Simulation summary

formula	space group	case	method	result
orthorhombic Na$_{2}$InBr$_{3}$	No. 71	-	the Bethe-Salpeter equation (on r2SCAN's bands)	binding energy of the lowest singlet exciton by the Bethe-Salpeter equation 0.545 eV; height of the first bright exciton above the lowest singlet 0.000 meV; separation of the lowest singlet from the first that isn't dark 0.000 meV; total oscillator strength of the first bright exciton 0.60 per nm³; best-polarised oscillator strength of the first bright exciton 1.8 per nm³; height of the lowest singlet exciton above the lowest triplet 509.9 meV
tetragonal SrCa$_{2}$Hg$_{2}$	No. 139	wavelength: 532, thickness: 10	PBEsol, for the best-conducting or the mean polarisation	energy of the lowest plasmon for the best-conducting or the mean polarisation 6.88 eV
cubic CoRhAl$_{2}$	No. 225	-	r²SCAN	magnetic moment 0.0 μB/atom
hexagonal actinium iodide	No. 176	-	r2SCAN+rVV10	formation energy -1.8 eV/atom
Na2MgSnS4	P2/m	-	r2SCAN+rVV10	volume 20 Å³/atom
tetragonal SrNiZnSi$_{2}$	No. 119	-	GGA-PBEsol	formation energy -0.5 eV/atom
monoclinic PbGe$_{3}$S$_{4}$	No. 6	-	vdW-DF-cx	calculated band gap 0.9 eV
monoclinic Nb$_{2}$Te$_{3}$	No. 12	-	r2SCAN+rVV10, for the best-conducting or the mean polarisation	energy of the lowest plasmon for the best-conducting or the mean polarisation 19.85 eV
Tl4WMoO8	P1	-	r2SCAN+rVV10	formation energy -1.7 eV/atom
LiTi2Ni3Bi3	P3m1	temperature: 300	Boltzmann equation in PET-OMat (on a structure that the potential relaxed and DFT didn't)	free path beyond which half of the heat is carried at 300 K by the Boltzmann equation in a learned potential 88.1 nm
tetragonal Hf$_{3}$TcNi$_{2}$Sb$_{3}$	No. 119	-	r²SCAN	magnetic moment 0.0 μB/atom
rhombohedral Ba$_{4}$PtGa$_{2}$	No. 166	-	r²SCAN	formation energy -0.6 eV/atom